PBEsol+D3(BJ) gives a 2D form of indium aluminum gallium selenide (In$_3$Al$_2$GaSe$_6$) (biaxially strained in plane by +0.75%) (remark: doubtful) a valence band maximum below the vacuum level of 6.0 eV.